Calculated properties

crystal	space group	system	theory	cell volume per atom [Å3/atom]
Hf4AgC2S	P-6m2	-	optB88-vdW	15.9
AlB₄N₅	I4̄	external pressure of 2 GPa	BEEF-vdW	6.7